Calculated properties

crystal & symmetry & case & theory & remark & net moment [μB/atom] \\
\hline
Mn2Sb2O5 & P-3m1 & at 1.5 GPa & rev-vdW-DF2 & - & 1.11 \\
Fe3Pt2Ni7 & Pmmm & - & PBEsol & - & 1.22 \\
SnAu₂Eu & Fm3̄m & -2.4% biaxial strain in the (110) plane & PBEsol & - & 1.70 \\
Ni₇V₆Si₁₆ & Fm3̄m & - & PBE & - & 0.00 \\
WFeSr₃O₇ & I4mm & +5.4% shear strain between [001] and [110] & PBE & - & 0.32 \\
NiKNaF₄ & I4mm & +2.4% biaxial strain in the (001) plane & LAK & - & 0.29 \\
MnRuO₄ & Cmmm & - & PBE & doubtful & 0.22 \\
CrTiN₂ & P2/m & +4.5% shear strain between [001] and [010] & PBEsol & - & 0.54 \\
TiNiSi-type CoMnSi & - & - & r2SCAN & - & 1.32 \\
AlCuCo & P3m1 & - & r2SCAN & doubtful & 0.47 \\
monoclinic double perovskite CoPb₂TeO₆ & P2₁/c & - & PBE+U & - & 0.00 \\
Sn₂Co₃Mn₃ & Amm2 & -2% biaxial strain in the (001) plane & r2SCAN & - & 2.01 \\
Fe2PtNi & Pmmm & +4.5% biaxial strain in the (010) plane, other dimensions held & LDA & - & 1.69 \\
Cr₂Ca₂O₅ & Pbam & - & PBEsol & not the ground state & 0.66 \\
CeO & R3m & - & PBEsol & not the ground state & 0.06 \\
HgVTi & I4mm & on the lattice of ScVHg & PBE & - & 0.21 \\